formula; case; method; remark; ¹⁷O quadrupole coupling constant (C_Q) [MHz]
amorphous InGaZnO₄ quenched at 270 K/ps; "O atom (bonded to 3 In; 2.96 Å from the defect) at interstitial H (charge -1; as a hydroxyl; nearest metals In at 2.6 Å, In at 2.7 Å, Ga at 2.8 Å, In at 2.8 Å and In at 3.0 Å)"; HSE06 on r2SCAN geometries; "such values missed their lab check; a learned potential made the glass; metals trap two of the electrons, and in HSE06 such forms are almost never as stable as charge +1; includes a lasting rearrangement of the glass"; 5.61